aqueous conversion of [Al(C6H4O2)(OH)(H2O)3] (octahedral, singlet, ligand bound by 2 phenolic O) to [Al(C6H4O2)(OH)(H2O)2] (trigonal bipyramidal, singlet, ligand bound by 2 phenolic O), balanced by liquid water; ligand, in any protonation state: catecholate by r2SCAN-D4/SMD//B3LYP-D4 with no outer waters (remark: not checked against measurements) => ΔG° at 25 °C 1.0 kJ mol⁻¹
aqueous conversion of [Sb(OH)3] (trigonal pyramidal, singlet) to [Sb(OH)3(H2O)] (seesaw, singlet), balanced with H2O(l) by ωB97M-V/SMD//B3LYP-D4 with no outer waters (remark: not checked against measurements) => ΔG° at 25 °C 10.8 kJ mol⁻¹
aqueous conversion of [Cr(C4H4O6)(H2O)4]⁺ (octahedral, quartet, ligand bound by 1 alcohol O and 1 carboxyl O, protonated at alcohol O and carboxyl O) to [Cr(C4H4O6)(H2O)3]⁺ (octahedral, quartet, ligand bound by 1 alcohol OH and 2 carboxyl O, protonated at alcohol O and coordinated alcohol O), balanced by liquid water; ligand, in any protonation state: L-tartrate by LC-ωPBE-D3(BJ)/SMD//B3LYP-D4 with no outer waters (remark: not checked against measurements) => ΔG° at 25 °C -0.9 kJ mol⁻¹
aqueous conversion of [Cu(OH)3(H2O)]⁻ (square planar, doublet) to [Cu(OH)3]⁻ (T-shaped, doublet), balanced with H2O(l) by LC-ωPBE-D3(BJ)/SMD//B3LYP-D4 with no outer waters (remark: not checked against measurements) => ΔG° at 25 °C -4.7 kJ mol⁻¹